{"compound": "double perovskite Ba2NiMoO6", "space_group": "Fm-3m", "method": "r2SCAN", "total magnetic moment per atom [μB per atom]": 0.0}